First-principles data

vdW-DF2 run on TiF (space group R-3m, rhombohedral), +1% isotropic strain within the (0001) plane (remark: doubtful: the average over energy may be far from the value at the Fermi level itself, and can even change the other way) finished: density of states within about 0.2 eV of the Fermi level = 0.385 states/eV per atom, mean Fermi velocity = 1.287 10⁵ m/s
DFT-HSE06 run on Cs2VI3F (space group Immm, orthorhombic), uniaxial [010] strain of +3% finished: volume = 38 Å³ per atom